DFT results

1. CH₃C(O)O* → CH₂C(O)O* + H* on Ni(111): harmonic transition-state theory on r²SCAN+rVV10//rev-vdW-DF2 (remark: the same calculation in rev-vdW-DF2 missed its lab check on barriers) log10 of the forward rate constant in s⁻¹ (200 °C) 0.4, log10 of the forward rate constant in s⁻¹ (300 °C) 2.5, log10 of the forward rate constant in s⁻¹ (400 °C) 3.9, log10 of the backward rate constant in s⁻¹ (300 °C, per site at unit coverages) 6.7
2. dissociation of adsorbed Mo(NH₃)Br into adsorbed Mo(NH₂)Br and H on Mo/N-terminated β-Mo₂N(001): harmonic transition-state theory on RPBE//rev-vdW-DF2 log10 of the forward rate constant in s⁻¹ (200 °C) 3.5, log10 of the forward rate constant in s⁻¹ (300 °C) 4.9, log10 of the forward rate constant in s⁻¹ (400 °C) 5.9
3. In-Ga-Zn oxide (amorphous, 3:2:1 metal atomic ratio), In atom (bonded to 4 O; to 5 O without the defect; 2.53 Å from the defect) at an O vacancy (charge +2; the missing O was bonded to 3 In and 1 Ga; nearest metals In at 2.1 Å, In at 2.5 Å, In at 2.5 Å, Ga at 2.8 Å and Ga at 3.7 Å): r2SCAN meta-GGA (remark: not checked against measurements; a learned potential made the glass; without the cell's charged background, about 0.2 eV higher per unit of positive charge; with the core hole its sign may differ) initial-state In 1s binding-energy shift (relative to its element's mean in the defect-free film) 0.44 eV, initial-state In 1s binding-energy shift (relative to the same atom without the defect) 0.10 eV
4. single Cu adatom on graphene under 3% of biaxial tension: transition-state theory on r²SCAN+rVV10 (remark: this method missed its lab check on barriers; only a scale, as the barrier is under 3 kT) rate per path of hopping in the easiest direction (25 °C) 1.3e+12 s⁻¹, rate per path of hopping in the easiest direction (100 °C) 1.4e+12 s⁻¹, rate per path of hopping in the easiest direction (250 °C) 1.5e+12 s⁻¹, rate per path of hopping in the easiest direction (400 °C) 1.6e+12 s⁻¹
5. gas-phase dissociative ionization e⁻ + PtCp(OH) → PtCp + OH⁺ + 2 e⁻: PBE0-D3(BJ)//ωB97X-D3(BJ) (remark: not checked against measurements) thermochemical threshold energy at 0 K 16.64 eV
6. the aqueous cleavage of the Si-F bond of Si(OSiH3)(OH)2-F (a cluster model of fluorinated SiO2) by water (helped by HF), 3 further explicit waters, etchant at 1 mol/L, an alternative to the lowest path found, associative path: r²SCAN-D4/SMD//B3LYP-D4 (remark: this method missed its lab check) Gibbs energy barrier at 25 °C (largest rise from the reactants or any minimum reached first) 73.7 kJ/mol
7. bare Ru(0001), reaction CoCp(CO)2 → Co(C5H5)(CO)* + CO* (CoCp(CO)2 = dicarbonyl(cyclopentadienyl)cobalt) at a full inhibitor layer of (dimethylamino)trimethylsilane (bound by SiMe3(NMe2) → SiC5H14N* + ½ H2; 1.9 per nm²), less one molecule per cell,, 1.57 nm² cell: optB88-vdW//r²SCAN+rVV10 (remark: not checked against measurements; its electronic state is in doubt) reaction energy (from the separated reactants to the adsorbed products) -3.21 eV
8. amorphous In-Zn oxide (In:Zn = 2:1), O atom (bonded to 3 In and 1 Zn; 2.95 Å from the defect) at an O vacancy holding one H (charge -1; as H on metal; the missing O was bonded to 3 In and 1 Zn; nearest metals In at 1.8 Å, In at 2.0 Å, Zn at 2.1 Å, In at 3.2 Å and In at 3.4 Å): r2SCAN meta-GGA (remark: not checked against measurements; a learned potential made the glass; it may ionize in a larger cell; metals trap two of the electrons, and in HSE06 such forms are almost never as stable as charge +1; includes a lasting rearrangement of the glass; without the cell's charged background, about 0.2 eV higher per unit of positive charge; with the core hole its sign may differ) initial-state O 1s binding-energy shift (relative to its element's mean in the defect-free film) -0.05 eV, initial-state O 1s binding-energy shift (relative to the same atom without the defect) 0.20 eV
9. bimolecular gas-phase exchange SiH₂I₂ + BH₃ → SiH₃I + BH₂I: transition-state theory with Eckart tunneling on PBE0-D3(BJ)//ωB97X-D3(BJ) (remark: not checked against measurements) log10 of the rate constant in cm³ molecule⁻¹ s⁻¹ (100 °C, high-pressure limit) -16.5, log10 of the rate constant in cm³ molecule⁻¹ s⁻¹ (200 °C, high-pressure limit) -15.8, log10 of the rate constant in cm³ molecule⁻¹ s⁻¹ (300 °C, high-pressure limit) -15.4, log10 of the rate constant in cm³ molecule⁻¹ s⁻¹ (400 °C, high-pressure limit) -15.0
10. gas-phase dissociative ionization e⁻ + SnH3Ph → SnH2Ph⁺ + H + 2 e⁻: ωB97M-V//ωB97X-D3(BJ) (remark: not checked against measurements) thermochemical threshold energy at 0 K 9.92 eV
11. Al(CH₃)* on Rh(211): optB88-vdW//rev-vdW-DF2 (remark: the same calculation in rev-vdW-DF2 missed its lab check) formation energy (against Al(s), CH4(g) and H2(g)) -2.07 eV
12. acetic acid adsorbed on clean W(110), coverage 0.88 per nm², reacted: split into C2H4O (on W) and O (on W), 1 C-O bond opened: vdW-DF2 (remark: the same calculation in r2SCAN+rVV10 missed its lab check; other products may be lower) reactive adsorption energy from the gas (negative if exothermic) -1.96 eV
13. solid Ga2(mmp)2Cl4, molecular crystal, space group P21/c, 2 formula units per primitive cell: r²SCAN-D4//rev-vdW-DF2 (remark: the same calculation in rev-vdW-DF2 missed its lab check on differences between like compounds; melting and decomposition are ignored; this method overstates metal-organics' vapor pressures, on average over tenfold) log10 of the vapor pressure in Pa (25 °C) -5.0, log10 of the vapor pressure in Pa (150 °C) 1.7, log10 of the vapor pressure in Pa (200 °C) 3.4, log10 of the vapor pressure in Pa (250 °C) 4.7, sublimation temperature at a vapor pressure of 1 Torr 435 K
14. amorphous In-Ga-Zn oxide (In:Ga:Zn = 2:1:2), In atom (neighbours O at 2.10, 2.11, 2.17, 2.24 and 2.25 Å; nearest metal In at 3.10 Å; 3.14 Å from the defect) at an O vacancy (charge +1; the missing O was bonded to 2 Ga and 1 Zn; nearest metals Ga at 1.7 Å, Zn at 2.0 Å, Ga at 2.3 Å, Zn at 3.0 Å and In at 3.1 Å): HSE06 on r²SCAN geometries (remark: a learned potential made the glass; it may ionize in a larger cell; this form is never the stable one in HSE06) net s spin on the atom (in its PAW sphere) 0.003 electrons, net p spin on the atom (in its PAW sphere) 0.000 electrons, net d spin on the atom (in its PAW sphere) 0.000 electrons
15. Q³ α-cristobalite SiO₂(101) surface (4.9 SiOH nm⁻²), band of the Mo-O stretch of O bonded to Mo and Si (mixed with the Si-O stretch of O bonded to Mo and Si; one mode per cell) at the reacting site after the step O-MoCl4* + H2O + H2O → O-MoCl3(OH)* + HCl + H2O (earlier: MoCl5 binds at O-H and loses Cl as HCl), 1.6 nm² cell: r²SCAN+rVV10 (remark: not checked against measurements; the product may have lower forms) infrared intensity (per cell, field normal to the surface) 380 km/mol
16. gas-phase reaction Pt(CH3)2(CO)2 → Pt(CO)2 + C2H6: ωB97M-V//PBE0-D3(BJ) (remark: not checked against measurements) reaction enthalpy at 298 K -4.6 kJ/mol